crystal; symmetry; system; theory; remark; result
disilicon dinitride oxide; Cmc2_1, #36; Cu interstitial (Cu_i), chemical potentials referenced to the elemental phases; HSE06; "a lower state may be missing; not checked against measurements"; "defect formation energy E^f for a mid-gap Fermi level 2.39 eV; favored charge state for the Fermi level at the gap center 1 e; defect formation energy ΔHD,q (q = +1, EF = EV) -0.90 eV; defect formation energy ΔHD,q (q = -1, EF = EV) 8.67 eV"
La,Si-codoped polar orthorhombic (Pca2_1) ZrO2 with La on 12.5% and Si on 6.25% of the cation sites and compensating vacancies on 3.12% of the O sites; -; zero external stress, one Zr26La4Si2O62 SQS supercell, one domain, index 1 for the long axis and 3 for the polar axis, pointing along P relative to fluorite; r²SCAN+rVV10; "not checked against measurements; the polar phase is strongly distorted"; "piezoelectric modulus d31 -6.3 pm/V; piezoelectric modulus d32 0.0 pm/V; piezoelectric modulus d15 -1.2 pm/V; piezoelectric modulus d24 7.3 pm/V"
methylated amorphous SiO2 with 2.8 Si-CH3/nm² and 1.4 OH/nm² (model of SiOCH); -; "(ethylcyclopentadienyl)(pyrrolyl)ruthenium adsorbed on a full inhibitor layer of (dimethylamino)trimethylsilane (bound by SiMe3(NMe2) + H* → SiC3H9* + C2H7N; 0.7 per nm²), 1.45 nm² supercell"; rev-vdW-DF2//r²SCAN+rVV10; "not checked against measurements; one patch of a glass that a learned potential made; the slab may have a lower form"; adsorption energy for molecular (undissociated) adsorption, negative if favourable -0.61 eV
gas-phase reaction Hf(N(CH3)2)3Cp + cyclo[NHSiH2NHSiH2] → Hf(cyclo[NSiH2NHSiH2])(N(CH3)2)3 + CpH; -; "second reactant: a molecular model of a silazane ring of two Si; surface modeled: silicon nitride"; r²SCAN-D4//ωB97X-D3(BJ); "not checked against measurements; a structure keeps a stray imaginary mode"; enthalpy change of the reaction at 298 K 44.7 kJ/mol
a-InGaZnO4 cooled at a rate of 270 × 10¹² K/s; -; "In atom (bonded to 6 O; 3.39 Å from the defect) at interstitial H (charge -1; as H on metal; nearest metals Ga at 1.7 Å, Ga at 1.8 Å, Ga at 2.5 Å, In at 2.8 Å and Ga at 3.2 Å)"; r²SCAN; "such values missed their lab check, which had only other elements; a learned potential made the glass; usually not the lowest form at this charge; includes a lasting rearrangement of the glass"; "¹¹⁵In nuclear quadrupole coupling constant (C_Q) -197 MHz; EFG tensor asymmetry 0.60"
a Si dangling bond (backed by three C) with added F near the interface of Al2O3 on 4H-SiC(0001); -; 0.9 Å into the 4H-SiC from interface 1, the Si face, (0001), of 4H-SiC against Al2O3; HSE06; one site in one model; "spin-only total magnetic moment of the supercell, charge state 0 0.00 μB; shortest bond length of the F atom, to Si, charge state 0 1.607 Å; IAO charge of the F atom, charge state 0 -0.49 e"
gas-phase adduct of MoO2Cl2 with HCOOH preceding protonolysis to MoO2(HCOO)Cl and HCl; -; calculated as a singlet; PBE0-D3(BJ)//ωB97X-D3(BJ); not checked against measurements; ΔH_298 with respect to the isolated reactants -37.9 kJ/mol
reaction N2* → 2 N* on Si-terminated HfSi(210) (axes b < c < a); -; -; rev-vdW-DF2; not checked against measurements; reaction energy with each species adsorbed separately -1.96 eV